First-principles data

1. orthorhombic As3LaZn3 in Pnma, neutral missing zinc atom (v_Zn): r2SCAN+rVV10 change of the net moment by a vacancy 0.00 μB
2. hexagonal AlC2Cr3 in P-6m2, neutral missing aluminum atom (v_Al): r2SCAN change of the net moment by a vacancy 1.47 μB
3. rhombohedral Pt3Se4 in R-3m, neutral missing selenium atom (v_Se): r2SCAN+rVV10 change of the net moment by a vacancy 0.00 μB
4. CaHf4N6 in C2/m, neutral N vacancy: r2SCAN change of the net moment by a vacancy 0.00 μB